Calculated properties

Within DFT (r2SCAN), Li2Mn2O3 (I4/mmm) (remark: the magnetic order is undecided) is found to have a largest atomic moment of 3.33 μB, a magnetisation of 0.00 T, a size of the spin polarisation at Fermi level of 0.0 % and a lead of parallel spins over the best other order of -4 meV per magnetic atom.
Hf3Ti5Ga2Al2 (P-3m1) was studied in DFT (r2SCAN), where its volume equals 18 Å³ per atom.
Li4In (I4/m) was studied in DFT (r2SCAN), where its formation energy equals -0.2 eV per atom.
T12-elemental silicon was studied in DFT (r2SCAN), where its net magnetic moment equals 0.0 μB per atom.
Within DFT (PBE), V7S8 (P-3m1) is found to have a shear modulus of 83 GPa and a Young's modulus of 189 GPa.
Within r2SCAN+D4, LaO(NO3) (Pmmn) is found to have a formation energy of -1.8 eV per atom.
Pr2Zn6Ge3 (P-62m) was studied in DFT (PBE) (remark: 4f moments left out), where its net magnetic moment equals 0.0 μB per atom.
Within r2SCAN+rVV10, Na3Fe5O8 (P-4) is found to have a volume of 12 Å³ per atom.
Within DFT (r2SCAN), BaPtSi (P2_13) is found to have a formation energy of -1.1 eV per atom.
NaEu2O3 (Immm) was studied in DFT (r2SCAN), where its shear modulus equals 52 GPa and its Young's modulus equals 132 GPa.
Within r2SCAN+rVV10, Cs2Tl4SbF9 (P1) is found to have a formation energy of -2.4 eV per atom.
Within DFT (PBE), La2IrSi (Pmn2_1) is found to have a calculated band gap of 0.0 eV.
TiVRhAl (F-43m) was studied in DFT (PBE), where its volume equals 15 Å³ per atom.
AuAlSiTe4 (C2) was studied in r2SCAN+rVV10, where its volume equals 31 Å³ per atom.
HfFe5 (R-3m) was studied in DFT (r2SCAN), where its largest atomic moment equals 3.14 μB, its magnetisation equals 1.71 T, its size of the spin polarisation at Fermi level equals 11 % and its lead of parallel spins over the best other order equals 116 meV per magnetic atom.
Within r2SCAN+U, Rb2NiPtF6 (P4/mmm) is found to have a calculated least direct gap of 1.45 eV.